First-principles data

- Al3MgPt4 (Pmma, orthorhombic): r²SCAN R(450 nm) 53 %, R(550 nm) 58 %, R(633 nm) 61 %, R(650 nm) 62 %
- Pd2PtTa (I4/mmm, tetragonal): r²SCAN R(450 nm) 57 %, R(550 nm) 53 %, R(633 nm) 52 %, R(650 nm) 51 %
- Pt6SiY2 (C2/m, monoclinic): r²SCAN R(450 nm) 54 %, R(550 nm) 55 %, R(633 nm) 58 %, R(650 nm) 59 %
- TaZnZr2 (Pmmm, orthorhombic): r²SCAN R(450 nm) 55 %, R(550 nm) 54 %, R(633 nm) 61 %, R(650 nm) 61 %
- BaCu5P2Pd (P4/mmm, tetragonal): r²SCAN R(450 nm) 41 %, R(550 nm) 48 %, R(633 nm) 49 %, R(650 nm) 48 %
- ordered Hf0.5Ti0.5Ag2 (P4/mmm, tetragonal): r²SCAN R(450 nm) 45 %, R(550 nm) 54 %, R(633 nm) 52 %, R(650 nm) 52 %
- MgZr3 (Pmmn, orthorhombic): r²SCAN R(450 nm) 57 %, R(550 nm) 58 %, R(633 nm) 58 %, R(650 nm) 59 %
- B6Dy2Ru (Pbam, orthorhombic): r²SCAN R(450 nm) 45 %, R(550 nm) 48 %, R(633 nm) 47 %, R(650 nm) 47 %
- C3Mo2Sc2 (C2/m, monoclinic): r²SCAN R(450 nm) 46 %, R(550 nm) 49 %, R(633 nm) 48 %, R(650 nm) 47 %
- Ni3RhGa4 (R3): r²SCAN R(450 nm) 48 %, R(550 nm) 51 %, R(633 nm) 51 %, R(650 nm) 52 %
- CaBe2Ge2-type HoIr2Si2: r²SCAN R(450 nm) 46 %, R(550 nm) 48 %, R(633 nm) 53 %, R(650 nm) 53 %
- Y3PdTe2 (C2/m): r2SCAN+rVV10 R(450 nm) 34 %, R(550 nm) 27 %, R(633 nm) 25 %, R(650 nm) 24 %
- BaMgRhAl2 (P4/mmm): r²SCAN R(450 nm) 49 %, R(550 nm) 44 %, R(633 nm) 42 %, R(650 nm) 42 %
- CuGa5Rh4 (P4/mmm, tetragonal): r²SCAN R(450 nm) 47 %, R(550 nm) 53 %, R(633 nm) 53 %, R(650 nm) 54 %
- B4Rh4Sc (P42/nmc, tetragonal): r²SCAN R(450 nm) 54 %, R(550 nm) 52 %, R(633 nm) 51 %, R(650 nm) 51 %
- AuBa2Si2 (C2/m, monoclinic): r²SCAN R(450 nm) 41 %, R(550 nm) 40 %, R(633 nm) 43 %, R(650 nm) 43 %